{"formula": "SmScO3", "sg": "Pnma", "case": "(100) surface", "xc": "band alignment in G0W0 (on r2SCAN's bands)", "remark": "4f levels left out", "G0W0 ionization potential of the most stable surface [eV]": 7.58, "G0W0 electron affinity of the most stable surface [eV]": 0.54}
{"formula": "α-SrSiO3(10-1) slab", "xc": "band alignment in G0W0 (on r2SCAN's bands)", "G0W0 ionization potential of the most stable surface [eV]": 9.20, "EA (G0W0) [eV]": 1.32}
{"formula": "Tl4P2O7", "sg": "P-3m1", "case": "(0001) surface", "xc": "band alignment in G0W0 (on r2SCAN's bands)", "G0W0 ionization potential of the most stable surface [eV]": 6.85, "G0W0 electron affinity of the most stable surface [eV]": 2.32}
{"formula": "BaNd2Sc2O7(001) slab", "sg": "P4_2/mnm", "xc": "band alignment in G0W0 (on r2SCAN's bands)", "remark": "from the mean of two faces 1.4 eV apart; 4f levels left out", "G0W0 ionization potential of the most stable surface [eV]": 5.72, "G0W0 electron affinity of the most stable surface [eV]": -0.22}